Rb₂RuI₆ (space group Fm-3m, no. 225) was studied in PBEsol+DMFT, where its maximum PM-phase persistent d-shell moment equals 1.826 μ_B and its instantaneous d-shell moment (maximum over sites) equals 2.190 μ_B.